Simulation summary

Q³ α-cristobalite SiO₂(101) surface (4.9 SiOH nm⁻²), band of the Hf-N stretch of NH bonded to C and Hf (one mode per cell) at the reacting site after the step O-HfCl3* + MeNH2 → O-HfCl2(NHMe)* + HCl (earlier: HfCl4 binds at O-H and loses Cl as HCl), computational cell 1.6 nm² in area | r2SCAN+rVV10 (remark: the product may have lower forms; less sure, as it couples to atoms that were held) | share of the named motion in the band: 74 %
Cl-covered monoclinic HfO₂(1̄11), 9.2 Cl atoms/nm², reaction Hf* + dmpe(g) → Hf(dmpe)* (dmpe = 1,2-bis(dimethylphosphino)ethane) at a top Hf atom (originally bonded to 4 O and 3 Cl), periodic surface cell, 1.31 nm² in area | ωB97M-V//r2SCAN+rVV10 (remark: not checked against measurements; includes the strain of a crowded layer; may include a rearrangement of the surface) | reaction energy of the ligand's uptake: -2.12 eV